First-principles data

## amorphous phase of Sc$_{2}$O$_{3}$, one Ar atom, at one cell's bottleneck, in a ring of 4 Sc and 4 O atoms, centred 1.71 Å from the nearest atom of the undisturbed glass, closest contact Ar to O 2.35 Å
r2SCAN on r2SCAN+rVV10 geometries results
remark: not checked against measurements; a learned potential made the glass; bonds of the glass change; a lower path may be missing
gas permeation barrier, taken as the maximum insertion energy along the easiest path through the glass with respect to the free gas: 5.15 eV
diffusion barrier (highest point on the lowest-barrier path through the glass, relative to the lowest-energy site): 2.52 eV

## amorphous phase of SnO$_{2}$, one triplet O2 molecule, at one cell's bottleneck, in a ring of 5 Sn and 5 O atoms, centred 1.64 Å from the nearest atom of the undisturbed glass, closest contact O to O 2.04 Å
PBE0-D3(BJ) on r2SCAN+rVV10 geometries results
remark: not checked against measurements; a learned potential made the glass; the search can miss sites where the gas takes an electron or reacts; the gas is partly an ion, which semilocal DFT favours; some of the gas's spin passes to the glass; a lower path may be missing
gas permeation barrier, taken as the maximum insertion energy along the easiest path through the glass with respect to the free gas: 4.29 eV
diffusion barrier (highest point on the lowest-barrier path through the glass, relative to the lowest-energy site): 3.04 eV